W2GeSi3 (P4mm), (110) surface, 6.9 Å film; rev-vdW-DF2 (remark: doubtful: it includes the strain energy of another functional's geometry); surface energy: 2.38 J/m2